- monoclinic ordered Ga$_{0.75}$Al$_{0.25}$As$_{0.75}$Sb$_{0.25}$ (space group #6): PET-OMat-S (machine-learned potential) wavenumber of the lowest-lying optical phonon at the Brillouin zone centre (negative if imaginary) 46.36 cm⁻¹
- orthorhombic Pb$_{2}$TiRuO$_{6}$ (space group #25), +1.6% biaxial (001) strain at constant perpendicular cell length: DFT-PBE largest on-site spin moment 0.533 μB, E(ε) − E(0) 5.845 meV/atom, direction-averaged in-plane stress σ$_{ip}$ (positive for tension) 4.399 GPa